Calculated properties

With ωB97X-D3(BJ), we obtain for gaseous CuCp2⁻ (singlet, rearranged, anion of: bis(cyclopentadienyl)copper) a Cu partial atomic charge (Hirshfeld) of 0.42 e.
With ωB97X-D3(BJ), we obtain for gaseous CuH2 (name: copper dihydride) a Cu partial atomic charge (Hirshfeld) of 0.32 e, a Hirshfeld atomic charge of each H of -0.16 e, a Hirshfeld spin on Cu of 0.54 and a spin population (Hirshfeld) of each hydrogen atom of 0.23.
With ωB97X-D3(BJ), we obtain for gaseous Cu(hfac)(vtms) (name: (hexafluoroacetylacetonato)(vinyltrimethylsilane)copper) a Cu partial atomic charge (Hirshfeld) of 0.46 e, a Hirshfeld charge on the hexafluoroacetylacetonato ligand of -0.46 e and a Hirshfeld charge on the vinyltrimethylsilane ligand of 0.01 e.
With ωB97X-D3(BJ), we obtain for gaseous CuCl(SMe2) (name: chloro(dimethyl sulfide)copper) a Cu partial atomic charge (Hirshfeld) of 0.24 e, a Cl partial atomic charge (Hirshfeld) of -0.47 e and a Hirshfeld charge on the dimethyl sulfide ligand of 0.23 e.
With ωB97X-D3(BJ), we obtain for gaseous CuH(vtms)⁻ (doublet, anion of: hydrido(vinyltrimethylsilane)copper) a Cu partial atomic charge (Hirshfeld) of 0.07 e, a Hirshfeld charge of the lone H atom attached to the central Cu atom of -0.33 e, a Hirshfeld charge on the vinyltrimethylsilane ligand of -0.74 e, a Hirshfeld spin on Cu of 0.24, a Hirshfeld spin on the terminal H bound directly to the central Cu of 0.01 and a Hirshfeld spin population on the vinyltrimethylsilane ligand of 0.76.
Calculations on gaseous CuF(OH) (name: fluoro(hydroxo)copper) with ωB97X-D3(BJ) yield a Cu partial atomic charge (Hirshfeld) of 0.65 e, a F partial atomic charge (Hirshfeld) of -0.42 e, a Hirshfeld charge on the OH ligand of -0.23 e, a Hirshfeld spin on Cu of 0.61, a Hirshfeld spin on F of 0.09 and a Hirshfeld spin density on the hydroxide ligand of 0.30.